HSE06 on r2SCAN+rVV10 geometries run on free-standing (110) slab of tetragonal (P42/nmc) ZrO2 with 4 cation layers, clean slab with symmetry constraints, indexed to a 3.6 × 3.6 × 5.2 Å bulk cell (remark: not checked against measurements; keeps its phase only while its symmetry is held; the k-mesh can miss a band edge) finished: ionisation energy (mean of both faces) = 8.07 eV, electron affinity (mean of both faces) = 3.49 eV, calculated band gap (counting any surface states) = 4.58 eV
transition-state theory on rev-vdW-DF2//r2SCAN+rVV10 run on bare copper(111), reaction [C8H17S]* + Ru(EtCp)2 → EtCp* + [C8H17S]Ru(EtCp) (Ru(EtCp)2 = bis(ethylcyclopentadienyl)ruthenium) at a full inhibitor layer of 1-octanethiol (bound by OctSH → C8H17S* + ½ H2; 6.1 per nm²), cell footprint 1.48 nm², gas pressure set to 10 Pa (remark: not checked against measurements; an inhibitor lifts off the surface, over an unknown barrier; from a constrained structure, not a true saddle; with estimated vibrations) finished: Arrhenius activation energy of the reaction from the adsorbed state (250 °C) = 8.75 eV, log10 of the rate constant of the reaction from the adsorbed state in s⁻¹ (250 °C) = -70.4, log10 of the reaction probability per collision (250 °C) = -85.6
rev-vdW-DF2//r2SCAN+rVV10 run on OH-terminated amorphous SiO2 (4.1 OH nm⁻²), reaction [C2H3O2]* + Ta(NMe2)5 → NMe2* + [C2H3O2]Ta(NMe2)4 (Ta(NMe2)5 = pentakis(dimethylamido)tantalum) at a full inhibitor layer of acetic acid (bound by AcOH + OH* → C2H3O2* + H2O; 3.4 per nm²), less one molecule per cell,, simulation cell cross-section 1.45 nm² (remark: not checked against measurements; one patch of a glass that a learned potential made; the separated products may be too high; the slab has a lower form) finished: reaction energy (from the separated reactants to the separated products) = -0.37 eV
r2SCAN+rVV10//rev-vdW-DF2 run on Si-terminated IrSi(011) surface with adsorbed I atoms (lattice axes b < a < c), cell cross-section 1.57 nm^2 (remark: not checked against measurements; lies above a mixture of thinner and denser layers in rev-vdW-DF2) finished: mean formation energy per adsorbate (8.3 per nm², against I2(g)) = -1.31 eV, mean formation energy per adsorbate (8.9 per nm², against I2(g)) = -1.22 eV
r²SCAN run on Mg3In [R-3m, No. 166], r²SCAN geometry finished: mean Fermi velocity = 9.59 ×10⁵ m/s
RPBE//r2SCAN+rVV10 run on bare TiN(100), inhibitor layer of butylamine (bound by BuNH2 → C4H10N* + ½ H2), 1.78 nm² cell (remark: r2SCAN+rVV10 missed its lab check on layers' densities and losses) finished: saturation coverage (until sites run out or further molecules gain over 0.5 eV less than the first) = 5.0 molecules per nm²
r²SCAN run on amorphous In-Ga oxide (In:Ga = 3:1), O atom (bonded to 4 In; 3.49 Å from the defect) at interstitial H (charge -1; as H on metal; nearest metals In at 1.9 Å, In at 2.0 Å, Ga at 2.8 Å, Ga at 3.2 Å and In at 3.4 Å) (remark: not checked against measurements; a learned potential made the glass; usually not the lowest form at this charge; without the cell's charged background, about 0.2 eV higher per unit of positive charge; with the core hole its sign may differ) finished: initial-state O 1s binding-energy shift (relative to its element's mean in the defect-free film) = 0.14 eV, initial-state O 1s binding-energy shift (relative to the same atom without the defect) = 0.04 eV
rev-vdW-DF2 run on SiBr3(ads) on W(110) (remark: this method missed its lab check; some starts fell apart, so it may be short-lived) finished: formation energy (against HBr(g), SiH4(g) and H2(g)) = -4.65 eV